{"formula": "HCOOH* dissociation to COOH* + H* on I/Mo(321) with 5.4 I atoms/nm²", "case": "surface cell area 1.11 nm²", "xc": "rev-vdW-DF2", "remark": "this method missed its lab check on clean surfaces' barriers; the layer rearranges into a higher form than its reference, and a lower one may exist; any barrier to entering the layer is left out; no saddle, as the path falls straight to the products", "energy of the highest point on the proposed path relative to the gas-phase reactant [eV]": -0.29}